Calculated properties

ωB97M-V//r2SCAN+rVV10 gives the reaction Ge2H6(g) + H* → GeH3* + GeH4(g) (exchange with a surface group; the molecule's Ge atom gives one of its own H atoms to the leaving group, and takes the surface's) at a surface Si atom on Si(110) surface covered with adsorbed hydrogen (1.25 nm² simulation cell) (remark: not checked against measurements) a pre-reaction adsorption energy, negative when bound of -0.30 eV, a reaction energy from separated reactants to separated products of -0.09 eV, a pre-desorption reaction energy, from separated reactants to adsorbed products of -0.30 eV and a desorption energy E_des (gaseous product) of 0.21 eV.